Calculations on Ca2AsCl in R-3m with DD-r²SCANH with spin-orbit coupling yield an energy by which the lowest direct gap exceeds the band gap with the DD-r2SCANH functional of 0.13 eV.

Calculations on LiMgP in P4/nmm with r²SCANh yield a formation energy per atom of -0.9 eV atom⁻¹.

With r²SCAN+U, we obtain for Rb3Mn4F12 in P4/mmm a calculated band gap of 0.0 eV.

With a test of r²SCAN+U+rVV10's magnetic order (no splitting calculated), we obtain for vanadium difluoride in Pa-3 an average altermagnetic splitting ⟨ΔE⟩ from HSE06 of 0.000 eV.